1. Pd2PtSn (space group P4/mmm): r²SCAN shortest Pd–Pd bond length 2.82 angstrom, nearest-neighbour bond length d(Pt–Sn) 2.82 angstrom